Simulation summary

We ran LC-ωPBE on a Ga dangling bond with two As and one O back-bond near the Al2O3/Ga-terminated GaAs(001) interface (0.8 Å into the GaAs from interface 1, the upper cation-terminated (001) face of GaAs against Al2O3, total charge 0, reaction: Ga• + HF → Ga-F + H) (remark: one path at one site in one model; the released atom ends up bonded, not free; an end point may not be fully relaxed; not checked against measurements) and found that its energy of the initial state relative to the neutral dangling bond alone and HF in the gas is 0.04 eV, its energy of the transition state relative to the neutral dangling bond alone and HF in the gas is 0.15 eV, its energy of the final state relative to the neutral dangling bond alone and HF in the gas is -1.15 eV and its reaction energy from separated reactants to separated products is -0.04 eV.
When a Si dangling-bond defect (nearest neighbors: two O, one Si) near the Si0.75Ge0.25(110)/SiO2 interface with the Si0.75Ge0.25 epitaxially strained to Si (1.4 Å into the amorphous SiO2 from interface 1, total charge 0, reaction: Si• + HF → Si-F + H) is calculated with HISS (remark: one path at one site in one model; not checked against measurements), the energy of the initial state relative to the neutral dangling bond alone and HF in the gas is 0.38 eV, the energy of the transition state relative to the neutral dangling bond alone and HF in the gas is 1.33 eV, the energy of the final state relative to the neutral dangling bond alone and HF in the gas is -0.68 eV and the reaction energy from separated reactants to separated products is -0.73 eV.
When a Si dangling bond with two C back-bonds and one N back-bond near the nitridated SiO2/4H-SiC(11-20) interface (0.6 Å into the 4H-SiC from interface 2, total charge 0, reaction: Si• + HF → Si-F + H) is calculated with LC-ωPBE (remark: one path at one site in one model; not checked against measurements), the energy of the initial state relative to the neutral dangling bond alone and HF in the gas is 0.48 eV, the energy of the transition state relative to the neutral dangling bond alone and HF in the gas is 1.24 eV, the energy of the final state relative to the neutral dangling bond alone and HF in the gas is -0.53 eV and the reaction energy from separated reactants to separated products is -0.66 eV.
We ran LC-ωPBE on silicon dangling bond with two Si neighbors and one O neighbor, near the interface between Si(001) and HfSiO4 (0.6 Å into the Si from interface 2, the lower (001) face of Si against HfSiO4, total charge 0, reaction: Si• + HF → Si-F + H) (remark: one path at one site in one model; the released atom ends up bonded, not free; an end point may not be fully relaxed; the path dips below its start; not checked against measurements) and found that its energy of the initial state relative to the neutral dangling bond alone and HF in the gas is -0.14 eV.